Task: estimate the HSE06 on r2SCAN geometries result for an O atom (bonded to 1 Ga and 2 Zn; 2.82 Å from the defect) at an O vacancy holding two H (charge 0; as two H on metals; the missing O was bonded to 2 In, 1 Ga and 1 Zn; nearest metals In at 2.1 Å, In at 2.1 Å, Ga at 2.3 Å, Zn at 2.8 Å and Ga at 3.3 Å) in amorphous In-Ga-Zn oxide (In:Ga:Zn = 3:1:2) (remark: such values missed their lab check; a learned potential made the glass; includes a lasting rearrangement of the glass).
Answer: ¹⁷O quadrupolar coupling constant C_Q -3.30 MHz

Q: What does r2SCAN with semicore states give for an O atom (bonded to 1 In and 2 Zn at 1.87 to 2.04 Å) in amorphous InGaZnO4 of low density (4.75 g/cm³) (defect-free, quenched sample 5) (remark: such values missed their lab check; a learned potential made the glass)?
A: The ¹⁷O quadrupolar coupling constant C_Q is 5.42 MHz.

Q: What does HSE06 on r2SCAN geometries give for an O atom (bonded to 1 In, 1 Ga and 1 Zn; to 2 In, 1 Ga and 1 Zn without the defect; 2.68 Å from the defect) at an O vacancy (charge +2; the missing O was bonded to 2 In and 1 Ga; nearest metals In at 2.2 Å, Ga at 2.5 Å, Zn at 3.2 Å, Zn at 3.3 Å and In at 3.3 Å) in amorphous mixed oxide of indium, gallium and zinc in the atomic proportions 5:1:6 (remark: such values missed their lab check; a learned potential made the glass; includes a lasting rearrangement of the glass)?
A: The ¹⁷O quadrupolar coupling constant C_Q is 4.80 MHz.

Q: What does DFT-r2SCAN give for an O atom (bonded to 3 Ga; 2.49 Å from the defect) at an O vacancy holding one H (charge +1; as H on metal; the missing O was bonded to 3 Ga; nearest metals Ga at 1.8 Å, Ga at 1.8 Å, Ga at 2.6 Å, Ga at 3.1 Å and Ga at 3.4 Å) in Ga2O3 (amorphous) (remark: such values missed their lab check; a learned potential made the glass)?
A: The ¹⁷O quadrupolar coupling constant C_Q is 5.63 MHz and the EFG asymmetry parameter η is 0.17.

Task: estimate the HSE06 on r2SCAN geometries result for an O atom (bonded to 3 In; 2.45 Å from the defect) at an O vacancy (charge 0; the missing O was bonded to 3 In and 1 Ga; nearest metals Ga at 1.7 Å, In at 2.0 Å, In at 2.5 Å, In at 2.7 Å and In at 3.2 Å) in amorphous In-Ga mixed oxide with a molar In-to-Ga ratio of 1:1 (remark: such values missed their lab check; a learned potential made the glass; it may ionize in a larger cell).
Answer: ¹⁷O quadrupolar coupling constant C_Q 5.10 MHz

Task: estimate the DFT-r2SCAN result for an O atom (bonded to 2 In and 2 Zn; 3.33 Å from the defect) at an O vacancy holding one H (charge +1; as H on metal; the missing O was bonded to 3 In and 1 Zn; nearest metals Zn at 2.0 Å, In at 2.2 Å, In at 2.2 Å, In at 2.7 Å and Zn at 3.3 Å) in amorphous In-Zn mixed oxide with a molar In-to-Zn ratio of 1:1 (remark: such values missed their lab check; a learned potential made the glass).
Answer: ¹⁷O quadrupolar coupling constant C_Q -1.74 MHz and EFG asymmetry parameter η 0.51

Task: estimate the DFT-r2SCAN result for an O atom (bonded to 2 Ga and 1 Zn; 3.77 Å from the defect) at interstitial H (charge -1; as H on metal; nearest metals Zn at 1.7 Å, Zn at 1.8 Å, Ga at 2.5 Å, Zn at 3.1 Å and Ga at 3.3 Å) in amorphous Ga-Zn mixed oxide with a molar Ga-to-Zn ratio of 1:1 (remark: such values missed their lab check; a learned potential made the glass; usually not the lowest form at this charge).
Answer: ¹⁷O quadrupolar coupling constant C_Q 5.59 MHz and EFG asymmetry parameter η 0.44

Task: estimate the r2SCAN with semicore states result for an O atom (bonded to 3 In at 2.05 to 2.12 Å) in amorphous mixed oxide of indium, gallium and zinc in the atomic proportions 2:2:1 (defect-free, melt-quenched sample 8) (remark: such values missed their lab check; a learned potential made the glass).
Answer: ¹⁷O quadrupolar coupling constant C_Q -3.19 MHz

Task: estimate the LAK on r2SCAN geometries result for an O atom (bonded to 1 Ga and 1 Zn; to 1 In, 1 Ga and 1 Zn without the defect; 2.16 Å from the defect) at an O vacancy (charge +2; the missing O was bonded to 1 In, 2 Ga and 1 Zn; nearest metals In at 2.2 Å, Ga at 2.2 Å, Ga at 2.4 Å, Zn at 3.1 Å and Ga at 3.2 Å) in amorphous mixed oxide of indium, gallium and zinc in the atomic proportions 4:2:3 (remark: such values missed their lab check; a learned potential made the glass; the structure isn't a minimum in HSE06; the sign means little, as η is near 1).
Answer: ¹⁷O quadrupolar coupling constant C_Q -4.28 MHz

Task: estimate the DFT-r2SCAN result for an O atom (bonded to 3 Ga at 1.86 to 1.96 Å) in amorphous In-Ga oxide (In:Ga = 1:2) (defect-free, quenched sample 1) (remark: such values missed their lab check; a learned potential made the glass).
Answer: ¹⁷O quadrupolar coupling constant C_Q 4.98 MHz and EFG asymmetry parameter η 0.67

Task: estimate the HSE06 on r2SCAN geometries result for an O atom (bonded to 2 In and 2 Ga; 3.68 Å from the defect) at an O vacancy holding one H (charge -1; as H on metal; the missing O was bonded to 1 In and 2 Ga; nearest metals Ga at 1.4 Å, In at 1.9 Å, Ga at 2.1 Å, In at 3.4 Å and Ga at 3.5 Å) in amorphous mixed oxide of indium, gallium and zinc in the atomic proportions 1:4:1 (remark: such values missed their lab check; a learned potential made the glass; metals trap two of the electrons, and in HSE06 such forms are almost never as stable as charge +1).
Answer: ¹⁷O quadrupolar coupling constant C_Q 2.95 MHz

Task: estimate the DFT-r2SCAN result for an O atom (bonded to 3 In; 3.33 Å from the defect) at an O vacancy (charge +2; the missing O was bonded to 2 In and 1 Zn; nearest metals In at 2.5 Å, In at 2.5 Å, Zn at 2.6 Å, Ga at 2.7 Å and Ga at 3.4 Å) in amorphous In-Ga-Zn oxide (In:Ga:Zn = 2:1:1) (remark: such values missed their lab check; a learned potential made the glass).
Answer: ¹⁷O quadrupolar coupling constant C_Q 5.70 MHz and EFG asymmetry parameter η 0.34

Q: What does HSE06 on r2SCAN geometries give for an O atom (bonded to 4 In at 2.19 to 2.40 Å) in In2O3 (amorphous) (defect-free, melt-quenched sample 2) (remark: such values missed their lab check; a learned potential made the glass)?
A: The ¹⁷O quadrupolar coupling constant C_Q is 2.65 MHz.

Task: estimate the LAK on r2SCAN geometries result for an O atom (bonded to 2 In and 2 Zn; 3.39 Å from the defect) at an O vacancy holding one H (charge -1; as H on metal; the missing O was bonded to 1 In and 3 Zn; nearest metals Zn at 1.5 Å, Zn at 1.8 Å, In at 2.0 Å, Zn at 2.5 Å and Zn at 3.1 Å) in amorphous In-Zn oxide (In:Zn = 1:3) (remark: such values missed their lab check; a learned potential made the glass; it may ionize in a larger cell; metals trap two of the electrons, and in HSE06 such forms are almost never as stable as charge +1; the sign means little, as η is near 1).
Answer: ¹⁷O quadrupolar coupling constant C_Q 1.84 MHz

Task: estimate the HSE06 on r2SCAN geometries result for an O atom (bonded to 2 Ga and 1 Zn; 3.38 Å from the defect) at an O vacancy holding one H (charge +1; as H on metal; the missing O was bonded to 4 Zn; nearest metals Zn at 1.8 Å, Zn at 2.0 Å, Zn at 2.5 Å, Zn at 3.0 Å and Ga at 3.0 Å) in amorphous Ga-Zn mixed oxide with a molar Ga-to-Zn ratio of 1:2 (remark: such values missed their lab check; a learned potential made the glass).
Answer: ¹⁷O quadrupolar coupling constant C_Q 5.17 MHz

Q: What does HSE06 on r2SCAN geometries give for an O atom (bonded to 2 Ga and 1 Zn; 2.97 Å from the defect) at an O vacancy holding one H (charge +1; as H on metal; the missing O was bonded to 2 Ga and 1 Zn; nearest metals Ga at 1.8 Å, Zn at 2.2 Å, Ga at 2.8 Å, Ga at 3.1 Å and Ga at 3.3 Å) in amorphous Ga-Zn mixed oxide with a molar Ga-to-Zn ratio of 2:1 (remark: such values missed their lab check; a learned potential made the glass)?
A: The ¹⁷O quadrupolar coupling constant C_Q is 4.33 MHz.